Calculated properties

bare β-Si3N4(0001), N atom (bonded to 2 C and Hf) of intact adsorbed HfCp(NMe2)3, coverage 0.67 per nm² / r2SCAN on r2SCAN+rVV10 geometries (remark: the surface is metastable, as it has a lower form; partly dissociated, with a bond stretched by over 18%; at best metastable, as a reacted form is lower) / Bader charge of N (ground state) -1.26 e / Bader charge of N (with the core hole, counting its charge) -1.19 e / adsorbate's gain of Bader electrons with the core hole (which overstates the charge transfer) 0.26